Calculations on a neutral Te vacancy (next to 1 Sn and 2 Zr) in a sheet of ZrSnTe4 (36-atom cell) with PBE yield a N(E) within ~0.4 eV of EF of 0.347 states/eV per atom.
With r2SCAN, we obtain for GeIrMn2 [F-43m, #216] a N(E) within ~0.4 eV of EF of 0.879 states/eV per atom, a spin polarization ratio near the Fermi energy of -46.99 % and a highest spin moment of any atom of 3.317 μ_B.
Calculations on a sheet of TaTe2 with LDA (remark: doubtful) yield a N(E) within ~0.4 eV of EF of 0.755 states/eV per atom.
With r2SCAN, we obtain for CuSe4Zr2 [Fd-3m, #227] a N(E) within ~0.4 eV of EF of 0.368 states/eV per atom.
Calculations on a neutral C vacancy defect (next to 6 Ta) in C3NbTa2 [P-3m1, #164] (cell size N_atoms = 24) with PBE yield a N(E) within ~0.4 eV of EF of 0.366 states/eV per atom.
Calculations on a neutral Hf-on-In antisite in Hf3InN4 [Pm-3m] (32-atom cell) with PBE yield a N(E) within ~0.4 eV of EF of 0.294 states/eV per atom.
Calculations on Ag3H4LiPd2 [Amm2, #38] with r2SCAN yield a N(E) within ~0.4 eV of EF of 0.116 states/eV per atom.
Calculations on D022 Al3Nb with LDA yield a N(E) within ~0.4 eV of EF of 0.149 states/eV per atom.
Calculations on a neutral Y vacancy defect (site 3 of 3) in InP6Sc2Y3 [P3m1, #156] (cell size N_atoms = 48) with PBEsol yield a N(E) within ~0.4 eV of EF of 0.296 states/eV per atom.
Calculations on Hf2ZrTa3N6 [P3m1] with PBEsol yield a N(E) within ~0.4 eV of EF of 0.296 states/eV per atom.
Calculations on LiAg [R-3m] with PBE yield a N(E) within ~0.4 eV of EF of 0.289 states/eV per atom.
With PBE, we obtain for a Sb substitutional on Si (next to 6 Fe and 2 Mn) in Fe3Mn3Si2 [R3m, #160] (sublattice concentration 1/8) (remark: doubtful) a N(E) within ~0.4 eV of EF of 0.772 states/eV per atom, a spin polarization ratio near the Fermi energy of 46.46 %, a total spin moment ms of the cell of 21.1 μ_B and a highest spin moment of any atom of 2.497 μ_B.
Calculations on AsGa3Sb2 [P3m1, #156] with r2SCAN (remark: doubtful) yield a N(E) within ~0.4 eV of EF of 0.031 states/eV per atom.
With PW91, we obtain for a sheet of Nb2PdS5Se a N(E) within ~0.4 eV of EF of 0.191 states/eV per atom.
With PBEsol, we obtain for neutral antisite Se on the Pt sublattice in PtSeTe [P3m1, #156] (cell size N_atoms = 27) a N(E) within ~0.4 eV of EF of 0.340 states/eV per atom.
With r2SCAN, we obtain for a neutral Co-on-Mn antisite in MnCoSb6 [C2/m] (32-atom cell) a N(E) within ~0.4 eV of EF of 0.271 states/eV per atom, a spin polarization ratio near the Fermi energy of -71.71 %, a total spin moment ms of the cell of 6.003 μ_B and a highest spin moment of any atom of 2.724 μ_B.